First-principles data

Within PBEsol, Al3PAsBi (Imm2) is found to have a formation energy per atom of -0.2 eV atom⁻¹.
Within LDA, ordered Hf0.25Ti0.75Si0.75Ge0.25 (Pm, monoclinic) is found to have a formation energy per atom of -0.8 eV atom⁻¹.
Within PBE, tungstic oxide (WO3) (Pm-3m, cubic) (remark: doubtful: it includes the strain energy of another functional's geometry) is found to have a formation energy per atom of -2.2 eV atom⁻¹. When it is measured, the formation enthalpy is -843 kJ/mol (ReO3 type).
Within PBE+D3(BJ), HfZrCl8 (P2) is found to have a formation energy per atom of -1.9 eV atom⁻¹.
TlCuO (Pmmm) was studied in PBE, where its formation energy per atom equals -0.4 eV atom⁻¹.
Within PBE, Ca2Hg2CSe (P-6, hexagonal) is found to have a formation energy per atom of -0.1 eV atom⁻¹.
A sheet of Ta3TiSe8 was studied in MACE-MPA-0 (machine-learned potential), where its formation energy per atom equals -0.9 eV atom⁻¹.
Within r2SCAN, Ca3Hg3As2P (P-6, hexagonal) (remark: doubtful: it includes the strain energy of another functional's geometry) is found to have a formation energy per atom of -0.7 eV atom⁻¹.
CrW2CN2 (Imm2, orthorhombic) was studied in r2SCAN (remark: not the ground state; doubtful: it includes the strain energy of another functional's geometry), where its formation energy per atom equals -0.1 eV atom⁻¹.
In3AlGa2N6 (P31m, trigonal) was studied in LDA, where its formation energy per atom equals -0.6 eV atom⁻¹.
Within SCAN, Sr2RuNbO6 (P4/mmm, tetragonal) (remark: doubtful: it includes the strain energy of another functional's geometry) is found to have a formation energy per atom of -2.6 eV atom⁻¹.
Ba3Pb3Nb4S16 (C2/m, monoclinic) was studied in PET-OMat-S (machine-learned potential), where its formation energy per atom equals -1.0 eV atom⁻¹.
Within PET-MAD-S 1.6 (machine-learned potential), TaMoSe3Te (P3m1, trigonal) (remark: doubtful: it includes the strain energy of another functional's geometry) is found to have a formation energy per atom of -0.7 eV atom⁻¹.
Within PBEsol, ordered Ta0.5Nb0.5Si2 (P2, monoclinic) is found to have a formation energy per atom of -0.6 eV atom⁻¹.
Within PBEsol, WC2SiO8 (Pm, monoclinic) is found to have a formation energy per atom of -1.2 eV atom⁻¹.
InGa4AlN6 (Cm, monoclinic) was studied in revPBE (remark: doubtful: it includes the strain energy of another functional's geometry), where its formation energy per atom equals -0.5 eV atom⁻¹.
AgAuPdSn (Pm) was studied in PBEsol, where its formation energy per atom equals -0.2 eV atom⁻¹.
Within PET-OMat-S (machine-learned potential), YReFe2Si2 (Cmmm, orthorhombic) is found to have a formation energy per atom of -0.5 eV atom⁻¹.
RuVCN (P3m1, trigonal) was studied in SevenNet-l3i5 (machine-learned potential), where its formation energy per atom equals -0.2 eV atom⁻¹.
ordered WS0.75Se1.25 (P3m1, trigonal) (ordered, space group P3m1, 25% unlike pairs) was studied in PBE (remark: doubtful: it includes the strain energy of another functional's geometry), where its formation energy per atom equals -0.6 eV atom⁻¹.
GaBAsSb (R3m) was studied in MS2 (remark: doubtful: it includes the strain energy of another functional's geometry), where its formation energy per atom equals 0.0 eV atom⁻¹.
wurtzite lithium chloride was studied in r2SCAN, where its formation energy per atom equals -2.1 eV atom⁻¹. Measurements on LiCl (cubic, Fm-3m) find a formation enthalpy of -408.8 kJ/mol (298 K).
Within LDA, TaVO5 (I4mm, tetragonal) (remark: doubtful: it includes the strain energy of another functional's geometry) is found to have a formation energy per atom of -2.7 eV atom⁻¹.
Within revPBE, karrooite (magnesium dititanate) (Cmcm, orthorhombic) (remark: doubtful: it includes the strain energy of another functional's geometry) is found to have a formation energy per atom of -2.8 eV atom⁻¹. Experimentally, it has a formation enthalpy of -2509.3 kJ/mol, or -3.251 eV/atom (298 K, solution calorimetry).
ZrNbN2 (R-3m, rhombohedral) was studied in PET-OMAD-S (machine-learned potential), where its formation energy per atom equals -1.6 eV atom⁻¹.
In4SbP3 (P-43m) was studied in PET-OMAD-S (machine-learned potential), where its formation energy per atom equals -0.1 eV atom⁻¹.
Within LDA, InAlGaAs3 (Cm, monoclinic) is found to have a formation energy per atom of -0.3 eV atom⁻¹.
rock-salt TiN (Fm-3m) was studied in SevenNet-0 (machine-learned potential), where its formation energy per atom equals -1.8 eV atom⁻¹. In experiments on it, the formation enthalpy is -336 kJ/mol (NaCl type, 298 K).
Within PBE, SrGeTeS6 (P-31c, trigonal) is found to have a formation energy per atom of -0.3 eV atom⁻¹.
Within r2SCAN, Zr4SiO10 (R-3m, rhombohedral) (remark: doubtful: it includes the strain energy of another functional's geometry) is found to have a formation energy per atom of -3.3 eV atom⁻¹.
Within PBEsol, K2SbNbO6 (Fm-3m, cubic) is found to have a formation energy per atom of -2.1 eV atom⁻¹.
Within PBEsol+D3(BJ), Ca3CS (Pm-3m) is found to have a formation energy per atom of -0.6 eV atom⁻¹.